First-principles data

Crystal; Case; Functional; Remark; Shortest bond length W-W [Å]; Longest bond length W-W [Å]; Bond length W-C (to the adsorbate) [Å]; Bond length W-Co (to the adsorbate) [Å]
clean W(110); "surface W atom (bonded to 10 W, and to C and Co of the adsorbate; level with the adsorbate-free surface's top heavy atom) beside the adsorbed product of the step CCTBA → CO* + C11H10Co2O5* (CCTBA dissociates at its Co-C bond), coverage 0.88 per nm²"; r2SCAN+rVV10; the product may have lower forms; 2.62; 3.27; 2.05; 2.68